crystal & symmetry & method & calculated band-gap energy [eV] \\
\hline
Li3In2CoO6 & C2/m & PBE+U & 2.92 \\